| formula | system | functional | remark | result |
|---|---|---|---|---|
| Zn at the Σ11 (113)[1-10] symmetric tilt grain boundary in fcc Al | replacing Al, 7.56 solute atoms per nm² | LAK + Landauer transport | the same calculation in r2SCAN missed its lab check on pure metals' clean boundaries; may not be converged | change in specific resistance relative to the clean grain boundary 0.061 fΩ m²; resistance–area product (RA) 0.421 fΩ m²; average electron reflection coefficient 37.2 %; specific Landauer conductance (per unit area) 0.8837 ×10¹⁵ S/m² |
| Ti at the Σ9 (221)[1-10] symmetric tilt boundary in body-centred cubic Mo | replacing Mo, 3.36 solute atoms per nm² | PBEsol + Landauer transport | the same calculation in r2SCAN missed its lab check on pure metals' clean boundaries; may not be converged | change in specific resistance relative to the clean grain boundary -0.057 fΩ m²; resistance–area product (RA) 0.789 fΩ m²; average electron reflection coefficient 49.4 %; specific Landauer conductance (per unit area) 0.6262 ×10¹⁵ S/m² |
| Si at the Σ = 9 (114)[1-10] symmetric tilt grain boundary in fcc Rh | replacing Rh, 0.82 solute atoms per nm² | PBEsol + Landauer transport | the same calculation in r2SCAN missed its lab check on pure metals' clean boundaries; may not be converged | change in specific resistance relative to the clean grain boundary 0.013 fΩ m²; resistance–area product (RA) 0.432 fΩ m²; average electron reflection coefficient 50.5 %; specific Landauer conductance (per unit area) 1.167 ×10¹⁵ S/m² |
| W at the Σ3 (111)[1-10] symmetric tilt grain boundary (coherent twin) in fcc Ir | substituting for Ir, 5.21 solute atoms per nm² | PBEsol + Landauer transport | the same calculation in r2SCAN missed its lab check on pure metals' clean boundaries; may not be converged | change in specific resistance relative to the clean grain boundary 0.296 fΩ m²; resistance–area product (RA) 0.393 fΩ m²; average electron reflection coefficient 43.0 %; specific Landauer conductance (per unit area) 1.093 ×10¹⁵ S/m² |
| interstitial B at the Σ9 (221)[1-10] symmetric tilt grain boundary in fluorite CoSi2 | segregant areal density 0.79 nm^-2 | r2SCAN + Landauer transport | this method missed its lab check on pure metals' clean boundaries; the solute hardly binds there; the solute's site lies off the boundary plane; may not be converged | change in specific resistance relative to the clean grain boundary 0.050 fΩ m²; resistance–area product (RA) 2.03 fΩ m² |
| Sn guest atoms at the symmetric (20-21)[1-210] tilt boundary of hcp Ru | replacing Ru, 4.18 solute atoms per nm² | PBEsol + Landauer transport | the same calculation in r2SCAN missed its lab check on pure metals' clean boundaries; may not be converged | change in specific resistance relative to the clean grain boundary 0.316 fΩ m²; resistance–area product (RA) 0.788 fΩ m²; average electron reflection coefficient 54.1 %; specific Landauer conductance (per unit area) 0.6862 ×10¹⁵ S/m² |
| C at the Σ3 (112)[1-10] symmetric tilt grain boundary (coherent twin) in bcc W | interstitial, 2.71 solute atoms per nm² | LAK + Landauer transport | the same calculation in r2SCAN missed its lab check on pure metals' clean boundaries; may not be converged | change in specific resistance relative to the clean grain boundary 0.28 fΩ m²; resistance–area product (RA) 1.38 fΩ m²; average electron reflection coefficient 50.3 %; specific Landauer conductance (per unit area) 0.3636 ×10¹⁵ S/m² |
| Cu substituting for Al at the Σ7 (321)[-111] symmetric tilt grain boundary in CsCl-type RuAl | 3.0 solute atoms per nm² | LAK + Landauer transport | the same calculation in r2SCAN missed its lab check on pure metals' clean boundaries; may not be converged | change in specific resistance relative to the clean grain boundary -0.070 fΩ m²; resistance–area product (RA) 1.11 fΩ m²; average electron reflection coefficient 60.2 %; specific Landauer conductance (per unit area) 0.5423 ×10¹⁵ S/m² |
| substitutional W on Si sites at the (131) twin boundary in C54 TiSi2 | solute loading 2.74 atoms nm⁻², a the shortest axis, c the longest | PBEsol + Landauer transport | the same calculation in r2SCAN missed its lab check on pure metals' clean boundaries; may not be converged | change in specific resistance relative to the clean grain boundary 0.35 fΩ m²; resistance–area product (RA) 2.27 fΩ m²; average electron reflection coefficient 58.6 %; specific Landauer conductance (per unit area) 0.2579 ×10¹⁵ S/m² |
| Co substituting for Sc at the Σ11 (113)[1-10] symmetric tilt grain boundary of L1₂ Al3Sc | segregant areal density 0.9 nm^-2 | LDA + Landauer transport | the same calculation in r2SCAN missed its lab check on pure metals' clean boundaries; the functionals differ widely on the added resistance; what a magnetic solute adds depends strongly on the functional; the functionals differ on the solute's moment; may not be converged; its magnetic state is unsure | change in specific resistance relative to the clean grain boundary 0 fΩ m²; resistance–area product (RA) 1.71 fΩ m²; average electron reflection coefficient 49.6 %; specific Landauer conductance (per unit area) 0.2891 ×10¹⁵ S/m² |
| cobalt substituted for silicon at the (011) twin boundary in MnP-structured NiSi | segregant areal density 1.51 nm^-2 | PBEsol + Landauer transport | the same calculation in r2SCAN missed its lab check on pure metals' clean boundaries; the solute hardly binds there; the solute's site lies off the boundary plane; what a magnetic solute adds depends strongly on the functional; may not be converged | change in specific resistance relative to the clean grain boundary 0.5 fΩ m²; resistance–area product (RA) 2.28 fΩ m²; average electron reflection coefficient 56.5 %; specific Landauer conductance (per unit area) 0.2480 ×10¹⁵ S/m² |
| symmetric Σ5 [001] tilt grain boundary on the (210) plane of CsCl-type NiAl containing Co in place of Ni | segregant areal density 2.73 nm^-2 | PBEsol + Landauer transport | the same calculation in r2SCAN missed its lab check on pure metals' clean boundaries; the solute hardly binds there; the solute's site lies off the boundary plane; what a magnetic solute adds depends strongly on the functional; the functionals differ on the solute's moment; may not be converged; its magnetic state is unsure | change in specific resistance relative to the clean grain boundary 0.132 fΩ m²; resistance–area product (RA) 0.915 fΩ m²; average electron reflection coefficient 48.3 %; specific Landauer conductance (per unit area) 0.5283 ×10¹⁵ S/m² |
| S substituting for Al at the Σ5 (310)[001] symmetric tilt grain boundary in θ-CuAl2 | segregant areal density 2.2 nm^-2 | LAK + Landauer transport | the same calculation in r2SCAN missed its lab check on pure metals' clean boundaries; may include another fault beside the boundary; may not be converged | change in specific resistance relative to the clean grain boundary 0.356 fΩ m²; resistance–area product (RA) 0.880 fΩ m²; average electron reflection coefficient 44.4 %; specific Landauer conductance (per unit area) 0.5047 ×10¹⁵ S/m² |
| Zn at the Σ = 9 (114)[1-10] symmetric tilt grain boundary in fcc Cu | replacing Cu, 3.69 solute atoms per nm² | r2SCAN + Landauer transport | this method missed its lab check on pure metals' clean boundaries; a lower structure may exist; may not be converged | change in specific resistance relative to the clean grain boundary 0.014 fΩ m²; resistance–area product (RA) 0.132 fΩ m²; average electron reflection coefficient 13.0 %; specific Landauer conductance (per unit area) 0.9855 ×10¹⁵ S/m² |